Computed values

Q: What does r2SCAN on HSE06 geometries give for Ni_Si in 4H-CSi (4H polytype, charge 0, spin 1, on the hexagonal site of Si, about Cs symmetry, nucleus: C with 3 Si at 1.86 Å and 1 Ni at 1.97 Å, 1.97 Å from the atom with the most spin) (remark: in a test radical the isotropic part was over 25% off the all-electron value)?
A: The A_iso(¹³C) is 34.8 MHz and the axial component b of the carbon-13 hyperfine tensor (A∥ = a + 2b) is 10.6 MHz.

Q: What does DD-PBE0 on HSE06 geometries give for V_C in diamond (C) (charge -2, spin 1, about C3v symmetry, nucleus: C with 3 C at 1.49 to 1.50 Å, with the most spin, mean of 3 alike)?
A: The A_iso(¹³C) is 133 MHz, the axial component b of the carbon-13 hyperfine tensor (A∥ = a + 2b) is 27.5 MHz and the Voronoi spin population of the atom is 0.516 electrons.